Task: estimate the RPBE + harmonic transition-state theory on rescaled rev-vdW-DF2 geometries and vibrations result for inward transport of atomic hydrogen at the IrSi (011) facet terminated by silicon (axes b < a < c, 1.3 H atoms/nm², from its most stable site up to 2.15 Å deep to that 2.15 to 4.3 Å deep, no tunneling) (remark: not checked against measurements; a whole plane shifted sideways, so it may depend on the slab's size).
Answer: log₁₀ k (T = 200 °C, k in s⁻¹) 9.2, log₁₀ k (T = 300 °C, k in s⁻¹) 9.8 and log₁₀ k (T = 400 °C, k in s⁻¹) 10.3